Simulation summary

Within DD-PBE0 on HSE06 geometries, Be on Al's site next to Sc on Al's site in wurtzite AlN [P63mc] (charge +1, spin 1, about C1 symmetry, nucleus: Be with 3 N at 1.67 to 1.71 Å, part of the defect, 2.57 Å from the atom with the most spin) is found to have an A_iso(⁹Be) of 3.82 MHz, an axial hyperfine constant (A∥ − a_iso)/2 of the ⁹Be nucleus of -0.37 MHz, a quadrupole interaction constant eQV_zz/h for ⁹Be of 1.97 MHz and a site spin magnetisation (Voronoi-cell integration) of 0.006 electrons.